Calculated properties

Q: What does r2SCAN give for Pd7 Ta1 (C2/m, no. 12) (slab: large)?
A: The Ead of O using r²SCAN is -0.93 eV, the adsorption energy of CO calculated with the r²SCAN functional is -1.92 eV and the E_ads(O) − E_ads(CO) (r²SCAN) is 0.985 eV.

Q: What does r2SCAN give for Fe3 Ge1 Mn2(001) surface (I4_1/amd, no. 141)?
A: The Ead of O using r²SCAN is -1.377 eV.

Q: What does r2SCAN give for iron monoboride(111) surface (Cmcm, no. 63)?
A: The Ead of O using r²SCAN is -0.737 eV.

Task: estimate the r2SCAN result for K1 Ni4 Sb2(0001) surface (R-3m, no. 166).
Answer: Ead of O using r²SCAN 0.20 eV

Q: What does r2SCAN give for Co3 Fe2 Si1(0001) surface (P-3m1, no. 164) (slab: large)?
A: The Ead of O using r²SCAN is -0.346 eV.

Task: estimate the r2SCAN result for B2 Co1 Mo2(112) surface (Immm, no. 71).
Answer: Ead of O using r²SCAN -1.41 eV, Ead of N using r²SCAN -1.28 eV and r²SCAN adsorption energy difference ΔE_N* − ΔE_O* 0.132 eV

Q: What does r2SCAN give for Hg1 Pd5 Se1(001) surface (P4/mmm, no. 123) (slab: large)?
A: The Ead of O using r²SCAN is 1.416 eV.

Q: What does r2SCAN give for Sn2 Zr1(111) surface (Fddd, no. 70) (slab: large)?
A: The Ead of O using r²SCAN is -1.35 eV.

Task: estimate the r2SCAN result for Hf2 Pt3 Zn1(110) surface (P4mm, no. 99).
Answer: Ead of O using r²SCAN -0.52 eV, Ead of C using r²SCAN 2.91 eV and r²SCAN adsorption energy difference ΔE_C* − ΔE_O* 3.429 eV

Task: estimate the r2SCAN result for Nd3 Ni2 Sn7(151) surface (Cmmm, no. 65).
Answer: Ead of O using r²SCAN -1.01 eV

Task: estimate the r2SCAN result for the (111) surface of HfMn (Fd-3m).
Answer: Ead of O using r²SCAN -3.64 eV, Ead of N using r²SCAN -3.01 eV and r²SCAN adsorption energy difference ΔE_N* − ΔE_O* 0.63 eV

Task: estimate the r2SCAN result for Fe4 Ni5 Zn1(001) surface (Pmmm, no. 47).
Answer: Ead of O using r²SCAN -0.25 eV, Ead of C using r²SCAN 1.92 eV and r²SCAN adsorption energy difference ΔE_C* − ΔE_O* 2.17 eV

Q: What does r2SCAN give for Ta1 Tc2 Zr1(110) surface (Fm-3m, no. 225)?
A: The Ead of O using r²SCAN is -2.346 eV.

Task: estimate the r2SCAN result for Ac3 Ga4 Pt4(107) surface (Immm, no. 71) (slab: large).
Answer: Ead of O using r²SCAN -2.09 eV

Task: estimate the r2SCAN result for C3 Ga2 Ta5(01-12) surface (R-3m, no. 166) (slab: large).
Answer: Ead of O using r²SCAN -1.731 eV

Q: What does r2SCAN give for the (100) surface of CaCu3Ru4O12 (Im-3)?
A: The Ead of O using r²SCAN is 1.14 eV, the adsorption energy of OOH calculated with the r²SCAN functional is 2.73 eV and the E_ads(O) − E_ads(OOH) (r²SCAN) is -1.59 eV.